Computed values

amorphous phase of In-Ga-Zn-O with 3:2:1 cation stoichiometry, Ga atom (with a share of the trapped electrons; neighbours O at 1.89, 1.91 and 1.91 Å; nearest metal In at 2.68 Å; 1.81 Å from the defect) at an O vacancy holding one H (charge -1; as H on metal; the missing O was bonded to 1 In, 2 Ga and 1 Zn; nearest metals Ga at 1.8 Å, In at 1.9 Å, Ga at 2.3 Å, Zn at 2.3 Å and Ga at 3.5 Å) by r2SCAN meta-GGA (remark: such values missed their lab check; a learned potential made the glass; metals trap two of the electrons, and in HSE06 such forms are almost never as stable as charge +1) → quadrupole coupling C_Q of ⁷¹Ga -17.2 MHz, field-gradient asymmetry η 0.45
monoclinic P21/c Hf₀.₅Zr₀.₅O₂ with 12.5% cation-site Ho doping and 3.12% of O sites vacant for charge compensation, stress-free, one quasi-random Hf14Zr14Ho4O62 cell by r2SCAN meta-GGA (remark: not checked against measurements) → energy relative to the polar Pca21 phase -29.4 meV per formula unit
a 5-atom Mn cluster on bare WC(0001), ending in W, unreacted with the surface by RPBE (remark: the same calculation in r2SCAN+rVV10 missed its lab check) → energy of the heaped or upright form less the flat-lying form 1.06 eV
amorphous phase of In-Ga-Zn-O with 1:1:4 cation stoichiometry, Zn atom (bonded to 4 O; 2.49 Å from the defect) at an O vacancy holding two H (charge +2; as one H on metal and a hydroxyl; the missing O was bonded to 2 In and 2 Zn; nearest metals In at 1.9 Å, Zn at 2.1 Å, Zn at 2.2 Å, Ga at 3.1 Å and In at 3.2 Å) by r2SCAN meta-GGA (remark: such values missed their lab check; a learned potential made the glass) → quadrupole coupling C_Q of ⁶⁷Zn 18.9 MHz, field-gradient asymmetry η 0.59
initially bare Cu(100), then modified (added Cl: 7.9 per nm²), recoil ejection of CuCl from the surface, kick along the outward normal to the group CuCl as a whole with ligands that it shared with its neighbours, which has 8 Cu-Cu, 1 Cu-Cl and 3 Cl-Cu bonds to the surface and whose Cu lies 1.66 Å below the highest atom, 1.01 nm² cell at 0 K, one trajectory after a recoil of 6.533 eV by r2SCAN molecular dynamics → greatest force pulling the CuCl back 2.44 eV/Å, rise of the CuCl at the greatest force 0.710 Å, angle of its flight from the normal (as the CuCl comes clear) 17 degrees, kinetic energy of its lateral motion (as the CuCl comes clear) 0.06 eV, kinetic energy of its rotation and vibration (as the CuCl comes clear) 0.14 eV, kinetic energy of the slab (as the CuCl comes clear) 0.98 eV
amorphous Ga-Zn oxide (Ga:Zn = 5:1), Ga atom (neighbours O at 1.85, 1.86 and 1.89 Å; H at 2.10 Å; nearest metal Ga at 2.70 Å; 1.72 Å from the defect) with the most spin in its sphere at an O vacancy holding one H (charge 0; as H on metal; the missing O was bonded to 3 Ga; nearest metals Ga at 1.6 Å, Ga at 1.7 Å, Ga at 2.3 Å, Ga at 3.3 Å and Ga at 3.4 Å) by LAK on r2SCAN geometries (remark: a learned potential made the glass; this form is never the stable one in HSE06) → net s spin on the atom (in its PAW sphere) 0.134 electrons, net p spin on the atom (in its PAW sphere) 0.104 electrons, net d spin on the atom (in its PAW sphere) 0.002 electrons
CHCHCH(a) → C₂H₂(a) + CH(a) on the cobalt (0001) surface by harmonic transition-state theory on r2SCAN+rVV10//rev-vdW-DF2 (remark: the same calculation in rev-vdW-DF2 missed its lab check on barriers; the saddle has no imaginary mode on a rigid slab; DFT didn't follow the whole path) → log10 of the forward rate constant in s⁻¹ (200 °C) 3.7, log10 of the forward rate constant in s⁻¹ (300 °C) 5.4, log10 of the forward rate constant in s⁻¹ (400 °C) 6.5, log10 of the backward rate constant in s⁻¹ (300 °C, per site at unit coverages) 4.2
bixbyite yttrium oxide, bismuth-for-yttrium substitution (Bi(Y)), charge -1, spin 1/2, on the Y site with 6 O at a mean 2.28 Å, about C3 symmetry, nucleus: Bi with 6 O at 2.37 to 2.61 Å, part of the defect and with the most spin by DD-PBE0 on HSE06 geometries (remark: this charge is never the stable one) → net spin on the atom (in its Voronoi cell) 0.462 electrons
extra Y atom in organosilicate glass (SiCOH) with one methyl group to three Si, charge +2, mean over cells' lowest sites by r2SCAN meta-GGA (remark: the glass is a bond-switching model) → Bader charge of Y 2.11 e, net spin moment 1 μB
MgZn₇Se₈ (F-43m), tin-for-zinc substitution (Sn(Zn)), an ordered alloy, on the 4b site with 4 Se neighbours at a mean 2.47 Å by r2SCAN with HSE06 band edges (remark: such peaks were too low in GaN) → emission peak if radiative (electron capture at charge +2) 0.83 eV
Co at the Σ9 (114)[1-10] symmetric tilt grain boundary in fcc Rh, 0.82 solute atoms per nm² by RPBE (remark: the same calculation in r2SCAN missed its lab check) → segregation energy from its most stable site in bulk Rh (negative if bound) (most stable site) -0.15 eV
Cl substituting for Si at the coincidence interface of tetragonal MoSi2(110) with Ru(0001), one solute atom per 1.24 nm², matched at 7:19 surface cells, rotated by 4.2°, Ru strained by 1.6% and 1.3% by r2SCAN meta-GGA (remark: not checked against measurements; an idealized interface, with no sites tried inside the Ru) → segregation energy from a substitutional site in bulk MoSi2 (negative if bound) (most stable site) -1.73 eV
hydroxylated β-Ga2O3(010), with 5.8 terminal OH and 5.8 bridging OH per nm², reaction OH* + N2H4 → NHNH2* + H2O (surface group's replacement), 1.37 nm² cell by rev-vdW-DF2//r2SCAN+rVV10 (remark: not checked against measurements) → adsorption energy before reaction (negative if bound) -1.36 eV, reaction energy (from the separated reactants to the separated products) 0.66 eV, reaction energy (from the separated reactants to the separated products, at the best site found) 0.08 eV, reaction energy (from the separated reactants to the adsorbed products, before desorption) -0.30 eV, desorption energy of the gaseous product 0.95 eV
amorphous gallium-zinc oxide (1:5 Ga:Zn), O atom (bonded to 1 Ga and 3 Zn at 1.85 to 2.24 Å), defect-free, quenched sample 3 by r2SCAN meta-GGA (remark: such values missed their lab check; a learned potential made the glass) → quadrupole coupling C_Q of ¹⁷O 3.47 MHz, field-gradient asymmetry η 0.22
amorphous InGaZnO4 of low density (5.24 g/cm³), Ga atom (with a share of the trapped electrons; neighbours O at 1.85, 1.93 and 1.98 Å; nearest metal Ga at 2.55 Å; 1.46 Å from the defect) at an O vacancy (charge 0; the missing O was bonded to 2 Ga and 1 Zn; nearest metals Ga at 1.3 Å, Ga at 1.5 Å, Zn at 3.1 Å, Ga at 3.9 Å and In at 3.9 Å) by r2SCAN meta-GGA (remark: not checked against measurements; a learned potential made the glass; with the core hole its sign may differ) → initial-state Ga 1s binding-energy shift (relative to its element's mean in the defect-free film) -0.09 eV, initial-state Ga 1s binding-energy shift (relative to the same atom without the defect) 0.30 eV
atomic N adsorbed on bare monoclinic WO3(001), coverage 0.92 per nm², reacted: NO (with O from the surface, on W) by r2SCAN+rVV10 (remark: not checked against measurements; other products may be lower) → reactive adsorption energy from the gas (negative if exothermic) -1.95 eV
the reaction Ta(CH3)3Cl2* → Ta(CH3)2Cl2* + CH3* on Si-terminated TaSi2(10-12) precovered with 7.9 Cl per nm², 1.53 nm² cell by rev-vdW-DF2 (remark: the surface itself rearranges; counts from the reactant's rearranged layer; the top may be too high, as its layer is in a higher form than the reactant's; may include a further rebuilding of the surface; DFT didn't follow the whole path) → Ta-C distance in the transition state (breaking bond) 2.29 Å, magnitude of the transition state's imaginary frequency (rigid slab) 28 cm-1, net Bader charge on the adsorbate in the transition state 0.19 e, zero-point correction to the forward barrier 0.01 eV
amorphous SrTiO₃ network, reaction Ti-O + HF → Ti-F + H-O of one molecule with one Ti-O bond, at one 1.84 Å bond picked for a low product, with the attacked Ti bonded to 5 O, and the leaving O to 1 Ti and 4 Sr at angles of 89°, 95°, 105° and 159° to the bond by r2SCAN on r2SCAN+rVV10 geometries (remark: the same calculation in r2SCAN+rVV10 missed its lab check on reaction energies; a learned potential made the glass; other bonds change too; the search is unsure in glasses with a metal; the molecule falls apart with no barrier; the attacked bond doesn't fully break) → reaction energy (from the free gas and the empty glass, negative if favourable) -2.07 eV
the CsCl-type IrAl(110) / one sheet of graphene / CsCl-type IrAl(110) junction, listed from the bottom up, matched at 4:10:4 surface cells, strained by up to 1.4%, each crystal's close-packed rows turned from the last one's by 6° then 6°, taking the sheet's zigzag rows by LAK + Landauer transport (remark: the same calculation in r2SCAN missed its lab check on sharp joins of pure metals; an idealized interface) → specific resistance 149 fΩ m², mean electron reflection probability 97.6 %, Landauer conductance per area 0.006548 ×10¹⁵ S/m²
Pd2Si (P-62m), free-standing 0.9 nm thick (0001) film, 5 atomic layers, both faces Pd/Si-terminated and cut 1.75 Å above the next Pd/Si layer, 300 K, current along [11-20] by PBEsol + non-self-consistent spin-orbit coupling on rescaled r2SCAN geometries (remark: not checked against measurements) → ballistic conductance per width (Fermi level shifted by +0.2 eV) 4.94 G₀/nm
all-amorphous ZrO₂-on-Al₂O₃ stack, O atom (bonded to 3 Zr at 2.03 to 2.19 Å; 2.3 Å from the defect's centre; 1.5 Å into the amorphous ZrO2 from the interface) at an O vacancy (charge 0; 0.1 Å into the amorphous Al2O3 from the interface) in a stack by HSE06 hybrid DFT (remark: one small model of the interface) → intrinsic-atomic-orbital (IAO) charge of O (ground state) -0.77 e
interfacial Si in the Ir(111)/Al₂O₃(0001) coincidence interface (alpha polymorph of Al₂O₃, Al-terminated), substituting on the most compressed Ir site, one solute atom per 0.77 nm², matched at 3:1 surface cells, rotated by 30°, Al2O3 strained by -1.1% and -1.1% by r2SCAN meta-GGA (remark: not checked against measurements; an idealized interface, with no sites tried inside the Al2O3; the cell's two interfaces act on each other across the thin layer) → segregation energy from a substitutional site in bulk Ir (negative if bound) -0.51 eV
gallium arsenide, beryllium–tellurium complex (Be(Ga)–Te(As)), charge 0, C3v symmetry, atom: the defect's Be, with 3 As and 1 Te as neighbours by r2SCAN meta-GGA → single-atom (Einstein) wavenumber (stiffest axis, with all other atoms held) 483 cm-1, single-atom (Einstein) wavenumber (middle axis, with all other atoms held) 483 cm-1, single-atom (Einstein) wavenumber (softest axis, with all other atoms held) 397 cm-1
wurtzite AlN (P63mc), interstitial O, net spin 1 μB at charge -1 and 0 μB at charge -2, in a metastable form at charge -2 by HISS (remark: one charge is never the lowest (negative U); such values missed their lab check) → vertical emission energy if radiative (electron capture at charge -1) 1.18 eV, vertical photoionization energy (electron release from charge -2) 4.84 eV, vertical emission energy if radiative (hole capture at charge -2) 1.78 eV, vertical photoionization energy (hole release from charge -1) 5.44 eV